DFT results

[r2SCAN+U] PdNiRb2F6 (space group Pmma): largest atomic moment = 1.72 μB, magnetisation = 0.00 T, lead of parallel spins over the best other order = -259 meV per magnetic atom
[DFT-PBE] Hf2YbBaO6 (space group Pmc2_1): formation energy = -3.25 eV/atom
[DFT-HSE06] chalcopyrite LiInSe2 (space group I-42d): theoretical least direct gap = 2.61 eV [experimental value: LiInSe2 (Pna21): band gap = 2.86 eV]
[DFT-r2SCAN] MnMgAs (space group P-62m): magnetic moment = 0.00 μB/atom
[DFT-HSE06] La3RbO4F2 (space group P-3m1): theoretical band gap = 4.79 eV
[DFT-HSE06] Ga2Na2Se3 (space group C2/m): theoretical band gap = 2.13 eV
[DFT-r2SCAN] CrNb2B6 (space group P6/mmm): density = 6.33 g/cm³, cohesive energy = 6.58 eV/atom, states at Fermi level = 0.24 per eV per atom
[DFT-PBE] Au7K8 (space group Pm-3m): density = 5.39 g/cm³, energy above competing phases = 21 meV/atom, cohesive energy = 2.16 eV/atom, states at Fermi level = 0.29 per eV per atom
[r2SCAN+rVV10] AuCsS3 (space group P2_1/c): volume = 28.5 Å³/atom
[DFT-r2SCAN] Zn2Ni3B (space group Immm): formation energy = -0.16 eV/atom
[DFT-r2SCAN] Ru2Na5P2 (space group I4/mmm): formation energy = -0.43 eV/atom
[DFT-r2SCAN] EuBe2As2 (space group P-3m1): shear modulus = 49.3 GPa, Young's modulus = 121 GPa